r2SCAN gives P at the Σ = 5 (310)[001] symmetric tilt grain boundary in bcc W (interstitial solute, 6.3×10¹⁴ atoms/cm²) (remark: the solute changed the boundary's structure) a shortest P-W distance of 2.42 Å, a Bader charge of the P solute of -1.25 e and an expansion normal to the boundary, relative to the clean one of 0.42 Å.

HSE06 predicts that F on O's site next to Y on Hf's site in HfZrO4 (Pc) (polar orthorhombic phase, Hf and Zr in alternate (001) planes, charge +1, spin 1/2, on the O site with 2 Hf and 1 Zr at a mean 2.11 Å, about C1 symmetry, nucleus: Hf with 7 O at 2.00 to 2.25 Å, 3.13 Å from the atom with the most spin) (remark: a lower, rearranged state exists) has a net spin on the atom (in its Voronoi cell) of -0.006 electrons and a net d spin on the atom (in its PAW sphere) of -0.005 electrons.

r²SCAN+rVV10 with HSE06 band edges predicts that a W interstitial defect in antimonselite (antimony selenide) (remark: a lower state may be missing; a charge may not be stable; a further charge may be stable) has a highest stable charge of 6 e and a lowest stable charge of -4 e.

HSE06 on r²SCAN+rVV10 geometries predicts that wurtzite-type Al<sub>0.75</sub>Sc<sub>0.25</sub>N with magnesium substituted on 8.33% and silicon on 8.33% of the cation sites (cell relaxed to zero stress, single Al<sub>28</sub>Sc<sub>12</sub>Si<sub>4</sub>Mg<sub>4</sub>N<sub>48</sub> SQS, lowest-energy polarization inversion path found with no imposed uniformity, 48 f.u.) has a calculated band gap (at the transition state) of 3.73 eV.

PBEsol gives V on Ta's site at the 1/2⟨111⟩ screw dislocation in Ta (Im-3m) (Burgers vector 1/2⟨111⟩, line along ⟨111⟩, one defect per 8.5 Å of line) a distance from V to its nearest atom (in the bulk) of 2.79 Å and a Löwdin charge of V (in the bulk) of 0.37 e.

binary-encounter-Bethe (BEB) theory on G0W0 levels//ωB97X-D3(BJ) predicts that gaseous GeF2Cl2 (name: dichlorodifluorogermane) (remark: not checked against measurements) has an electron energy at the peak of the ionization cross section of 85 eV.

r²SCAN on r²SCAN+rVV10 geometries gives a surface Mo atom (bonded to O and 10 Mo, and to C of the adsorbate; 1.1 Å below the adsorbate-free surface's top heavy atom) beside intact adsorbed CF2 on Mo(110)-(2×1) with 0.5 ML of O in threefold hollow sites (adsorbed at an areal density of 0.89/nm²) a Bader charge of Mo (ground state) of 0.64 e and a Bader charge of Mo (with the core hole, counting its charge) of 0.18 e.

rev-vdW-DF2//r²SCAN+rVV10 predicts that the reaction 1/2 H2(g) → H(surface) on initially bare bixbyite In<sub>2</sub>O<sub>3</sub>(111) surface at hydrogen coverage of 20.3 atoms nm⁻² (cell area 1.78 nm²) (remark: not checked against measurements; a rebuilt layer, which a real surface needn't reach; electrons probably enter the slab's conduction band, so it's sensitive to the cell and method) has a mean reaction energy (from 13.5 per nm² up to this coverage) of 0.32 eV.

rev-vdW-DF2//r²SCAN+rVV10 gives the reaction B2H6(g) → BH3* + BH3(g) (dissociative adsorption) at two neighbouring rebonded atoms at a step's foot (bare Ge and bare Ge) on otherwise H-passivated Si(001)-2×1 surface with rebonded SB steps (surface supercell of 4.73 nm²) (remark: not checked against measurements) an adsorption energy before reaction (negative if bound) of -0.29 eV and a reaction energy (from the separated reactants to the separated products) of 0.65 eV.

PBEsol on r²SCAN geometries gives Cd on Si's site in NiSi2 (Fm-3m) (remark: not checked against measurements) a solution energy (against bulk Cd and bulk Si) of 0.77 eV.

r²SCAN+rVV10 on rev-vdW-DF2 geometries gives an ordered monolayer of the sulfonic acid C8H18O3S (R-SO3H → RSO3* + ½ H2, R = octyl) on uncoated TiN(100) substrate (molecular coverage 3.2 nm⁻², 2 per periodic cell) (remark: not checked against measurements) a reaction energy per molecule (from the uncoated surface and the gas, negative if favourable) of -3.58 eV and a work function of the uncoated surface of 2.79 eV.

HSE06+rVV10 on r²SCAN+rVV10 geometries gives one Sr atom on free-standing graphene with a divacancy whose 4 rim atoms are replaced by N and O in turn (remark: not checked against measurements; leaving the opening costs more) a barrier to pass through the sheet from where it lands of 2.10 eV.

LAK on r²SCAN geometries gives a Ga atom (bonded to 6 O; 3.72 Å from the defect) at an O vacancy holding one H (charge +1; as H on metal; the missing O was bonded to 2 In and 2 Ga; nearest metals In at 1.9 Å, Ga at 2.0 Å, In at 2.1 Å, Ga at 2.9 Å and Ga at 3.6 Å) in amorphous indium gallium oxide with an atomic In:Ga ratio of 2:1 (remark: such values missed their lab check; a learned potential made the glass; includes a lasting rearrangement of the glass) a quadrupole coupling C_Q of ⁷¹Ga of 23.9 MHz.

ωB97M-V/C-PCM//B3LYP-D4 gives the aqueous oxidation of the Ge-Ge bond of GeH(GeH3)2-GeH3 (a cluster model of germanium) by ClO⁻ (3 further explicit waters, etchant at 1 mol/L, one-step oxidation) (remark: this method missed its lab check; only the oxidant's O transfer was searched, and its Cl transfer may be much faster; ωB97M-V's barriers for Ge and SiGe are far above those from measured etch rates) a Gibbs energy barrier at 25 °C (largest rise from the reactants or any minimum reached first) of 117.7 kJ/mol and a log10 of the Eyring rate per bond in s⁻¹ (25 °C, 1 mol/L of etchant) of -7.8.

HSE06 predicts that C on Si's site with added F near the interface of nitrided SiO2 on the polar faces of 4H-SiC (0.7 Å into the 4H-SiC from interface 1 (4H-SiC Si face (0001), SiO<sub>2</sub> nitrided)) (remark: one site in one model; not checked against measurements) has a binding energy (positive if bound) relative to a free F atom (charge +2 before and after) of 4.35 eV, a binding energy (positive if bound) relative to a free F atom (charge +1 before and after) of 6.02 eV, a binding energy (positive if bound) relative to a free F atom (charge 0 before and after) of 4.64 eV, a binding energy (positive if bound) relative to a free F atom (charge -1 before and after) of 6.32 eV, a binding energy (positive if bound) relative to a free F atom (Fermi level at the VBM of 4H-SiC) of 6.02 eV and a binding energy (positive if bound) relative to a free F atom (Fermi level at mid-gap of 4H-SiC) of 4.81 eV.

HSE06 gives As on Al's site in α-Al2O3 (R-3c) (net spin 0 μB at charge +2 and 1 μB at charge +1) (remark: one charge is never the lowest (negative U); from an extrapolated curve; such barriers missed their lab check, and real ones can be far lower) a classical capture barrier from the configuration-coordinate curves (electron capture at charge +2) of 0.54 eV.